| Formula | Symmetry | Theory | a-axis lattice constant [angstrom] | experiment |
|---|---|---|---|---|
| spinel CuRh2S4 | Fd-3m | MS2 | 9.816 | a = 9.79 Å (spinel) |